Computed values

gaseous Al(SH), name: (sulfanyl)aluminium | binary-encounter-Bethe (BEB) theory on G0W0 levels//ωB97X-D3(BJ) (remark: not checked against measurements) | electron-impact ionization rate coefficient (Maxwellian electrons, kT = 2 eV): 6.7e-16 m³/s | electron-impact ionization rate coefficient (Maxwellian electrons, kT = 3 eV): 4.1e-15 m³/s | electron-impact ionization rate coefficient (Maxwellian electrons, kT = 5 eV): 2e-14 m³/s | electron-impact ionization rate coefficient (Maxwellian electrons, kT = 10 eV): 8.2e-14 m³/s
elementary step cyclo[CH(SiCl$_3$)CHCHCHCH]_ads → Cp_ads + SiCl$_3$_ads at the silicon-terminated Mo$_5$Si$_3$(110) surface | harmonic transition-state theory on rev-vdW-DF2 (remark: this method missed its lab check on barriers) | log10 of the forward rate constant in s⁻¹ (200 °C): -5.2 | log10 of the forward rate constant in s⁻¹ (300 °C): -1.9 | log10 of the forward rate constant in s⁻¹ (400 °C): 0.5 | log10 of the backward rate constant in s⁻¹ (300 °C, per site at unit coverages): -3.6 | log10 of the reaction probability per collision from the gas (300 °C): -6.8
interphase-boundary diffusion of Pd along the coincidence-matched Cu(111)/Ru(0001) interface, 13:12 surface unit cells, twist angle 16.1°, in-plane strain in Ru of -2.7% and -2.7% | r2SCAN (remark: this method missed its lab check; an idealized interface) | segregation energy from its most stable site in bulk Cu (negative if bound): 0.02 eV
the reaction Ni(CH2CHCH2)2(g) + 3 Al(CH3)3(g) → NiAl(s) + 2 Al(CH2CHCH2)(CH3)2(g) + 5 CH3(g) | r2SCAN+rVV10//rev-vdW-DF2 (remark: this method missed its lab check, putting depositions too far uphill) | electronic reaction energy: 5.86 eV | reaction free energy with each gas at 1 bar (200 °C): 3.59 eV | reaction free energy with each gas at 1 bar (300 °C): 3.20 eV | reaction free energy with each gas at 1 bar (400 °C): 2.80 eV
4H-silicon carbide [P6$_3$mc, no. 186], Mg$_{Si}$–F$_{i}$ complex, hexagonal Si site, spin moment 1 μB in charge state -2 and 0 μB in charge state -3 | HSE06 (remark: one charge is never the lowest (negative U); the pair isn't bound at some charges; such barriers missed their lab check, and real ones can be far lower) | classical capture barrier from the configuration-coordinate curves (electron capture at charge -2): 0.03 eV | Marcus capture barrier (electron capture at charge -2): 0.05 eV | Marcus capture barrier (hole capture at charge -3): 0.81 eV
gaseous AuMe(CNMe), name: methyl(methyl isocyanide)gold | binary-encounter-Bethe (BEB) theory on G0W0 levels//ωB97X-D3(BJ) (remark: not checked against measurements) | peak total electron-impact ionization cross section: 17.6 Å² | electron energy at the peak of the ionization cross section: 74 eV
the reaction RuCp2* → Ru(cyclo[CCHCHCHCH])(Cp)* + H* on Ru(10-15) precovered with 8.9 NH per nm², 1.69 nm² cell | harmonic transition-state theory on r2SCAN+rVV10//rev-vdW-DF2 (remark: the same calculation in rev-vdW-DF2 missed its lab check on clean surfaces' barriers; may be too fast, as any rise to the separated fragments isn't counted) | log10 of the forward rate constant in s⁻¹ (200 °C): 7.2 | log10 of the forward rate constant in s⁻¹ (300 °C): 8.2 | log10 of the forward rate constant in s⁻¹ (400 °C): 8.8
adsorbate-free Au(111) surface, ordered monolayer of the thiol C11H22S (R-SH → RS* + ½ H2, R = undec-10-enyl), 5.49 molecules/nm², 2 per cell | rev-vdW-DF2 (remark: not checked against measurements; without the metal adatoms that real thiolates bind; without the herringbone reconstruction) | reaction energy per molecule (from the uncoated surface and the gas, negative if favourable): -1.24 eV | reaction energy per area (from the uncoated surface and the gas, negative if favourable): -6.8 eV/nm²
aluminum nitride (AlN), S$_{N}$–V$_{Al}$ complex, charge 0, spin 1, about Cs symmetry, nucleus: N with 3 Al at 1.88 to 1.89 Å, with the most spin, mean of 2 alike | DD-PBE0 on HSE06 geometries | isotropic ¹⁴N hyperfine coupling a: 14.8 MHz | axial ¹⁴N hyperfine coupling b (A∥ = a + 2b): 18.7 MHz | quadrupole coupling eQVzz/h of ¹⁴N: 5.44 MHz | net spin on the atom (in its Voronoi cell): 0.822 electrons
InAlP2 [P-4m2], interstitial Cu, with the pure elements as reservoirs | rev-vdW-DF2 with HSE06 band edges (remark: a lower state may be missing; not checked against measurements) | formation energy with Fermi level in mid gap: 1.19 eV | most stable charge with Fermi level in mid gap: 1 e
Ni_6 adsorbed on pristine CoSi$_2$(111) with an outermost Si-Co-Si trilayer, most stable isomer lying flat on the surface | r2SCAN+rVV10 (remark: the flat form isn't level) | shortest Ni-Ni distance within the cluster: 2.32 Å | shortest distance to a surface Si atom: 2.18 Å | net Bader charge on the cluster: -1.48 e | net Hirshfeld spin moment on the cluster: 2.2 μB | adhesion energy against the free cluster frozen in this shape (positive if bound): 20.37 eV
amorphous Si$_2$N$_2$O with 1.7 × 10¹⁴ NH$_2$/cm², 3.4 × 10¹⁴ OH/cm² and 3.4 × 10¹⁴ NH/cm², etch step (*NH)2(*O)Si(OH) + HF(g) + NH3(g) → (*NH)(*O)SiF(OH) + *NH2 + NH3(g) (HF breaking the Si-N back bond, with NH3 as the proton's relay), Si site, starting coordination 2 O (1.62, 1.66 Å) + 2 N (1.70, 1.73 Å), rupture of the 1.73 Å bond, lateral cell area 1.18 nm² | transition-state theory on rev-vdW-DF2//r2SCAN+rVV10 (remark: r2SCAN+rVV10 missed its lab check on barriers; a higher saddle may lie on the way; a proton is already shared or passed in the adsorbed state; its edge-sharing tetrahedra may be unusually reactive; one patch of a glass that a learned potential made; one site of one small amorphous model; the surface is metastable, as it has a lower form) | log10 of the rate constant of crossing the barrier in s⁻¹ (from the adsorbed state, 25 °C): -7.8 | log10 of the rate constant of crossing the barrier in s⁻¹ (from the adsorbed state, 250 °C): 1.1 | log10 of the rate constant of crossing the barrier in s⁻¹ (from the adsorbed state, 600 °C): 5.9
monoclinic ZrO2 [P21/c], Nb on Zr's site next to interstitial H, charge -1, spin 1/2, about C1 symmetry, nucleus: O with 3 Zr at 2.15 to 2.20 Å, 1 H at 2.26 Å and 1 Nb at 2.26 Å, 2.26 Å from the atom with the most spin | DD-PBE0 on HSE06 geometries (remark: the sign means little, as η is near 1) | quadrupole coupling eQVzz/h of ¹⁷O: 0.92 MHz
an O vacancy near the interface of Al2O3 on As-terminated In0.5Ga0.5As(001), 1.8 Å into the amorphous Al2O3 from interface 1, the upper As-terminated (001) face of In0.5Ga0.5As against Al2O3, at a site bonded to 4 Al | HSE06 (remark: one site in one model; this method missed its lab check) | effective correlation energy U (charge -1): -0.34 eV
TiN(111), with a full layer of O in the places of the next N, one impact of a neutral 25 eV Ar atom, normal incidence, impact parameter 0.46 Å to O (0.9 Å above the top) and 1.34 Å to Ti (at the top), slab at 0 K, depths below the host's highest atom, negative above it | r2SCAN molecular dynamics (remark: one trajectory, not a mean) | depth of the projectile (at 1.2 fs): -4.20 Å | depth of the projectile (at 7.1 fs): -3.55 Å | depth of the projectile (at 13 fs): -2.91 Å | depth of the projectile (at 20.4 fs): -2.20 Å | depth of the projectile (at 23.1 fs): -2.00 Å | depth of the projectile (at 32.2 fs): -1.56 Å
H-covered In$_{0.5}$Ga$_{0.5}$P(001) 2×2 surface, band of the P-Zn stretch of Zn bonded to C and P (mixed with the motion of the slab's own bonds; one mode per cell) at the reacting site after the step Zn(CH3)2(g) + H* → ZnCH3* + CH4(g) (at a surface P atom; with one H on each dimer), 1.3 nm² surface cell | rev-vdW-DF2 (remark: the product may have lower forms) | mean length of the stretching bonds: 2.272 Å